Simulation summary

Calculations on one impact of a neutral 25 eV H atom on rearranged amorphous Si<sub>3</sub>N<sub>4</sub> with NH<sub>2</sub> and NH groups (θ = 0°, aim point 0.1 Å from the topmost Si atom, impact parameters 0.60 Å to H at 0.7 Å above the top and 0.66 Å to N at the top, T = 0 K, depth positive below the host's topmost atom and negative above) with r2SCAN molecular dynamics (remark: one trajectory, not a mean; a learned potential made the glass) yield a distance from the projectile to its nearest atom (at 0.1 fs) of 2.82 Å, a distance from the projectile to its nearest atom (at 1 fs) of 2.21 Å, a distance from the projectile to its nearest atom (at 2 fs) of 1.62 Å, a distance from the projectile to its nearest atom (at 2.9 fs) of 1.06 Å, a distance from the projectile to its nearest atom (at 3.8 fs) of 0.68 Å and a distance from the projectile to its nearest atom (at 4.8 fs) of 0.83 Å. With r2SCAN molecular dynamics, we obtain for one impact of a neutral 25 eV H atom on initially bare Si(100), with buckled dimers (p(2×2)), after adding 10.2 Cl per nm² (incident along the normal, aimed at a point 0.1 Å from the highest Si atom, on a line that passes 1.85 Å from Cl 1.0 Å above the top and 0.10 Å from Si at the top, slab at 0 K, depths below the host's highest atom, negative above it) (remark: the pseudopotentials make the closest collision's repulsion too low; one trajectory, not a mean) a distance from the projectile to its nearest atom (at 5.5 fs) of 1.10 Å, a distance from the projectile to its nearest atom (at 6.6 fs) of 1.78 Å, a distance from the projectile to its nearest atom (at 7.5 fs) of 2.07 Å, a distance from the projectile to its nearest atom (at 8.5 fs) of 2.48 Å and a distance from the projectile to its nearest atom (at 9.5 fs) of 2.96 Å.